We ran transition-state theory on HSE06-D3(BJ)//r²SCAN+rVV10 with a CCSD(T) cluster correction on the etch step (*Ge)2SiCl2 + Cl(g) → (*Ge)SiCl3 + *Ge• (Cl• breaking the Si-Ge back bond, from the Si side; once the site has reacted with 1 Cl2; Ge in place of two of the site's Si neighbours) on Si(100)-(2×1) slab fully Cl-capped at the dimers, one Cl per dimer atom (surface area of 1.18 nm² per cell) (remark: this method missed its lab check on barriers; includes the strain of a crowded layer; semilocal DFT tends to lower or remove radicals' barriers; the path was followed in a higher electronic state; the saddle may be that of another motion) and found that its log10 of the surface reaction rate constant in s⁻¹ at 25 °C, from the adsorbed state is 11.0 and its log10 of the surface reaction rate constant in s⁻¹ at 250 °C, from the adsorbed state is 11.5.
When the etch step (*Si)Si(OH)3 + H2O(g) + H2O(g) → *SiH + H2O(g) + Si(OH)4(g) (H2O breaking the last Si-Si back bond, with a second H2O as the proton's relay; once the site has reacted with 2 H2O) on (2×1) Si₀.₅Ge₀.₅(100) with one hydrogen atom chemisorbed on each atom of the surface dimers (cleaving the 2.36 Å bond of the Si initially bound to O (1.63, 1.64, 1.65 Å) and a second Si (2.36 Å), 1.22 nm² slab cell) is calculated with transition-state theory on HSE06-D3(BJ)//r²SCAN+rVV10 with a ωB97M-V cluster correction (remark: r2SCAN+rVV10 missed its lab check on barriers; one random arrangement of the alloy), the log10 k (k in s⁻¹, reaction from the adsorbed state, 25 °C) is -3.8, the log10 k (k in s⁻¹, reaction from the adsorbed state, 250 °C) is 3.1 and the log10 k (k in s⁻¹, reaction from the adsorbed state, 600 °C) is 6.7.
When the reaction N-H* + Sn(NMe2)4 → N-Sn(NMe2)3* + HNMe2 (first ligand exchange) on β-Si3N4(0001) with 6.0 NH2 and 6.0 NH per nm² (1.50 nm² cell) is calculated with transition-state theory on r²SCAN+rVV10 (remark: this method missed its lab check on barriers; a higher saddle may lie on the way), the log10 of the surface reaction rate constant in s⁻¹, starting from the adsorbed state, at 100 °C is 0.7, the log10 of the surface reaction rate constant in s⁻¹, starting from the adsorbed state, at 200 °C is 3.3, the log10 of the surface reaction rate constant in s⁻¹, starting from the adsorbed state, at 300 °C is 4.9 and the log10 of the surface reaction rate constant in s⁻¹, starting from the adsorbed state, at 400 °C is 6.1.
We ran transition-state theory on HSE06-D3(BJ)//r²SCAN+rVV10 with a ωB97M-V cluster correction on the etch step (*O)3SiH + HF(g) + H2O(g) → (*O)2SiHF + *OH + H2O(g) (HF breaking the Si-O back bond, with H2O as the proton's relay) on hydroxylated α-cristobalite SiO₂(101) (4.9 OH/nm², single silanols) (simulation cell of 1.63 nm²) (remark: r2SCAN+rVV10 missed its lab check on barriers; the products lie above the transition state) and found that its log10 k (k in s⁻¹, reaction from the adsorbed state, 25 °C) is -8.0, its log10 k (k in s⁻¹, reaction from the adsorbed state, 250 °C) is 0.3 and its log10 k (k in s⁻¹, reaction from the adsorbed state, 600 °C) is 4.7.